Simulation summary

Sc2ZrN2 in Immm | r2SCAN | phonon-limited resistivity at 300 K along the best direction in r2SCAN, with any correction for spin-orbit coupling: 19.58 μΩ cm
La$_{2}$Si$_{3}$O$_{9}$ in P6$_{3}$/m, hexagonal | MPB, on r2SCAN with the gap of HSE06 | shortest wavelength at which a waveguide's dispersion is anomalous: 615 nm
Ti$_{6}$Al$_{2}$C in Fm-3m, cubic | r2SCAN | largest atomic moment: 0.21 μB | magnetisation: 0.20 T | size of the spin polarisation at Fermi level: 66 % | lead of parallel spins over the best other order: 4 meV per magnetic atom
Sr2La2O5 in C2/c, temperature: 600, bands: hse06, carriers: electrons, doping: 19 | strained cells' stresses (r2SCAN) | longitudinal modulus, as AMSET was given it: 124 GPa
Hf2GaC in P63/mmc | G0W0@r2SCAN | lifetime of electrons at 2 eV by G0W0: 9.1 fs | inelastic mean free path of electrons at 2 eV by G0W0: 5.9 nm | inelastic mean free path of electrons at 5 eV by G0W0: 1.0 nm | lifetime of holes at 2 eV by G0W0: 5.5 fs | inelastic mean free path of holes at 2 eV by G0W0: 2.08 nm
ordered Rb$_{1.5}$Na$_{0.5}$Te in Pmn2$_{1}$, orthorhombic, (010) facet | r2SCAN | surface energy: 0.21 J/m2
SrLaGa3O7 in Cmm2 | r2SCAN | bulk modulus: 108 GPa
ordered Mg$_{0.4}$Cd$_{0.2}$Zn$_{0.4}$Se in Imm2, orthorhombic | HSE06 | calculated least direct gap: 2.46 eV
Mg2Ga2Se5 in P-3m1 | an optimally tuned hybrid with spin-orbit coupling | calculated band gap: 1.71 eV
Ba$_{7}$TiN$_{6}$ in Pbcn, orthorhombic | r2SCAN | formation energy: -0.88 eV/atom
Ba$_{6}$Pt$_{2}$Zn in P-31m, trigonal | r2SCAN | calculated band gap: 0.00 eV
Sr$_{3}$TaSb$_{3}$O in Pnma, orthorhombic | strained cells' levels (r2SCAN, without spin-orbit coupling) | holes' deformation potential: 1.7 eV
TeSe$_{3}$O in P1, triclinic | r2SCAN's bands fitted to HSE06's (with spin-orbit coupling) | band gap of the bands used, in HSE06 with spin-orbit coupling: 1.70 eV
MnFe$_{2}$O$_{4}$ in Imma, orthorhombic | Meep, on r2SCAN+U with the gap of HSE06 | wire-grid extinction ratio at 248 nm: 24.0 dB | wire-grid transmittance at 248 nm: 50 %
NaGeIO$_{6}$ in P312, trigonal | r2SCAN | lattice thermal conductivity along a at 300 K by the Boltzmann equation in r2SCAN: 15.82 W/(m K) | lattice thermal conductivity along b at 300 K by the Boltzmann equation in r2SCAN: 15.82 W/(m K) | lattice thermal conductivity along c at 300 K by the Boltzmann equation in r2SCAN: 1.72 W/(m K) | free path beyond which half of the heat is carried at 300 K by the Boltzmann equation in r2SCAN: 39.2 nm | mean lattice thermal conductivity with one isotope of each element at 300 K by the Boltzmann equation in r2SCAN: 11.25 W/(m K) | share of the heat-carrying phonons' scattering that is by four-phonon collisions at 300 K by the Boltzmann equation in r2SCAN: 9.6 %
TbSnO$_{3}$Cl in C2/m, monoclinic | PBEsol | energy to lift an f electron into the empty bands, in the Hubbard-I limit: 4.6 eV